Computed values

## HBr-adsorbed rutile GeO<sub>2</sub>(110) (surface density 2.8 HBr nm⁻², no preadsorbed species), in-plane supercell area: 1.07 nm2
r²SCAN+rVV10 results
remark: from a provisional projection; sensitive to the slab's thickness
average Ge-O back-bond ICOHP before surface modification (bonds that stay intact, surface Ge that receives 1 added Br): -6.25 eV
post-modification mean ICOHP of surviving back bonds to O at surface Ge bonded to 1 added Br: -5.24 eV

## initially clean m-WO<sub>3</sub>(001) with substitutional S_O at an areal density of 2.8 nm⁻², in-plane supercell area: 1.08 nm2
r²SCAN+rVV10 results
remark: from a provisional projection
average W-O back-bond ICOHP before surface modification (bonds that stay intact, surface W that receives 1 added S): -5.45 eV
post-modification mean ICOHP of surviving back bonds to O at surface W bonded to 1 added S: -5.47 eV

## α-quartz SiO2(10-10) with 7.6 vicinal silanols per nm², after adsorbing 4.6 HF per nm², in-plane supercell area: 1.31 nm2
r²SCAN+rVV10 results
remark: from a provisional projection
average Si-O back-bond ICOHP before surface modification (bonds that stay intact, surface Si that receives 1 added F): -9.04 eV
post-modification mean ICOHP of surviving back bonds to O at surface Si bonded to 1 added F: -9.22 eV

## hexagonal La<sub>2</sub>O<sub>3</sub>(0001), initially bare, with 5.8 O per nm² each replaced by 2 F, in-plane supercell area: 1.20 nm2
r²SCAN+rVV10 results
remark: a rebuilt layer, which a real surface needn't reach; from a provisional projection; the slab may be too thin
average La-O back-bond ICOHP before surface modification (bonds that stay intact, surface La that receives 3 added F): -2.69 eV
post-modification mean ICOHP of surviving back bonds to O at surface La bonded to 3 added F: -3.95 eV